DFT results

Within PBEsol, AuAg2Te2 (space group C2/m) is found to have a mean density of states in a window of roughly ±0.2 eV centred on E_F of 0.291 states/eV per atom.